Calculated properties

compound	symmetry	system	functional	remark	result
fluorinated rutile SnO2(110), with 9.3 F per nm²	-	reaction Sn(OiPr)2* + F* + iPrOH(g) → Sn(OiPr)3* + HF(g) at a top Sn atom (originally bonded to 5 O and 1 F), 1.29 nm² cell	rev-vdW-DF2//r²SCAN+rVV10	not checked against measurements; a state may be metastable; sensitive to the slab's thickness	ligand uptake energy (negative = exothermic) 0.47 eV
zinc blende Si0.5Ge0.5	-	point defect Co_Si, an ordered alloy, charge 0, spin 1/2, about C3v symmetry, nucleus: Ge with 1 Co at 2.35 Å and 3 Si at 2.40 Å, 2.35 Å from the atom with the most spin	HSE	may be spin-contaminated	net unpaired spin inside the atomic Voronoi polyhedron 0.039 electrons; PAW-sphere s spin population of the atom 0.007 electrons; PAW-sphere p spin population of the atom 0.001 electrons; d-projected spin magnetization within the atom's PAW sphere -0.001 electrons
O-vacancy–2H complex near the interface of a HfSiO4 overlayer on Si(001)	-	0.4 Å into the amorphous HfSiO4 from interface 1, the upper (001) face of Si against HfSiO4	HSE	one site in one model; the passivant doesn't stay bonded at the defect; its depth differs with its charge; this method missed its lab check	thermodynamic charge-state transition energy (+2/0) from the top of the silicon valence band 0.52 eV
Se-substituted GaP (F-43m, 1.56% Se occupancy on the P site, 3.9×10²⁰ cm⁻³)	-	periodic array of neutral dopants, at the undoped r2SCAN lattice, no spin-orbit coupling	TASK on r²SCAN geometries	the same calculation in HSE06 missed its lab check	computed Eg(charged) − Eg(neutral) for the undoped host with as many extra electrons in jellium -0.013 eV
amorphous InGaZnO4 capped with amorphous Al2O3	-	O atom (bonded to 1 S at 1.71 Å, 1 Al at 1.84 Å and 1 In at 2.15 Å; bonded to the added S; at the interface) at an O vacancy with added S (charge +2; 0.7 Å into the amorphous InGaZnO4 from the interface) in a stack	HSE	one small model of the interface; includes a wider rearrangement of the stack; atoms move off their sites	IAO partial charge on O in the ground state -0.76 e
H interstitial in amorphous In-Hf-Zn-O (In:Hf:Zn = 3:1:2)	-	mean over samples	HSE	a learned potential made the glass; not checked against measurements; the RPA puts such levels lower in energy	energy below the CB edge at which the formation energies of the most stable +1 site and the most stable -1 site cross (hydride only for charge -1) -0.63 eV
diamond-cubic Ge	Fd-3m	interstitial C, at the measured lattice, charge +1, spin 1/2, about C2v symmetry, nucleus: Ge with 1 C at 1.95 Å and 3 Ge at 2.43 to 2.55 Å, 1.95 Å from the atom with the most spin, mean of 2 alike	r²SCAN on HSE06 geometries	the isotropic part lacks core polarization	⁷³Ge Fermi contact hyperfine interaction 7.44 MHz; b(⁷³Ge) (hyperfine tensor with A∥ = a + 2b) 0.62 MHz
SiMe4 adsorbed on bare bixbyite Y2O3(111)	-	coverage 0.52 per nm², intact	r²SCAN+rVV10	-	total Bader charge summed over the adsorbate atoms, net of nuclear charge -0.04 e; vacuum level shift ΔE_vac due to adsorption -0.29 eV
monoclinic O2Zr	-	point defect Ir_Zr, charge +2, spin 3/2, about C1 symmetry, nucleus: O with 1 Ir at 1.98 Å and 3 Zr at 2.23 to 2.42 Å, 1.98 Å from the atom with the most spin	DD-PBE0 on HSE06 geometries	-	¹⁷O isotropic hyperfine coupling constant -4.06 MHz; anisotropic part b of the ¹⁷O hyperfine interaction (A∥ = a_iso + 2b) 4.38 MHz; ¹⁷O NQCC -4.85 MHz; net unpaired spin inside the atomic Voronoi polyhedron 0.138 electrons
clean Mo(110)	-	band of the C-C stretch of CH bonded to two C, Mo and Pt (mixed with the bend of CH bonded to two C and three Mo; the higher in wavenumber of 2 such; one mode per cell) at the reacting site after the step Pt(MeCp)Me3 → Pt(MeCp)Me2* + Me*, 1.1 nm² cell	r²SCAN+rVV10	not checked against measurements; other bonds also changed, which the equation doesn't show; the product may have lower forms	per-cell infrared absorption intensity for light polarized normal to the surface 0.3 km/mol
pristine TiN(100)	-	N atom (in C4H12NSi; bonded to 2 C and Si, and to Ti of the surface) of the adsorbed product of the step SiH2(NEt2)2 → SiH2(NEt2)* + NEt2*, coverage 0.86 per nm²	r²SCAN ΔSCF on r²SCAN+rVV10 geometries	not checked against measurements; the program warned about the relaxation's electronic state; the product may have lower forms; the hole is probably overscreened in this small cell	core-level N 1s binding-energy shift (relative to N bonded to 2 C and Si in gaseous SiH2(NEt2)2, after adding the adsorbate-free surface's work function) -0.79 eV; final-state (screening) part of the N 1s shift (relative to N bonded to 2 C and Si in gaseous SiH2(NEt2)2, after adding the adsorbate-free surface's work function) -1.95 eV
SiHI2 adsorbed on the Ru/Si-terminated (110) facet of RuSi with CsCl-type structure at an F precoverage of 12.3 per nm²	-	0.97 nm² cell	optB88-vdW//rev-vdW-DF2	the same calculation in rev-vdW-DF2 missed its lab check on clean surfaces; the surface itself rearranges; the layer rearranges into a lower form than its reference; the layer has a lower arrangement that the search missed; may include a further rebuilding of the surface	formation energy (gas-phase references: HI, SiH4, H2) -2.51 eV
an isolated pair of neutral Lu and Pb atoms	-	lowest electronic state found, spin-unrestricted	scalar-relativistic Hartree-Fock	unlike r2SCAN's	net number of unpaired electrons at 0.7 Å 3; net number of unpaired electrons at 0.8 Å 3; net number of unpaired electrons at 1.2 Å 3; net number of unpaired electrons at 2.4 Å 3
ZrO2:Sn (Pca2₁, Sn on 6.25% of cation sites)	-	(001) film at -2% biaxial strain, one quasi-random Zr30Sn2O64 cell, lowest unconstrained path found for polarization reversal in 32 formula units	GGA-PBEsol	not checked against measurements; the path passes a structure below both polar states	transition-state energy for polarization switching, relative to the initial polar state 26.4 meV per formula unit
wurtzite CdSe	P63mc	Rh on Cd's site	r²SCAN+rVV10 with HSE06 band edges	spin-orbit coupling matters here, and is left out; less sure for a partly filled d or f shell	donor level (+1/0) above Ev 0.45 eV; donor level (+1/0) below Ec 1.14 eV
In-Zn-O in the amorphous phase (In:Zn at. ratio 1:5)	-	Zn atom (bonded to 4 O; 3.85 Å from the defect) at an O vacancy (charge +2; the missing O was bonded to 4 Zn; nearest metals Zn at 1.7 Å, Zn at 2.4 Å, Zn at 2.7 Å, Zn at 2.9 Å and In at 3.1 Å)	HSE06 on r²SCAN geometries	such values missed their lab check; a learned potential made the glass; includes a lasting rearrangement of the glass	⁶⁷Zn C_Q 30.1 MHz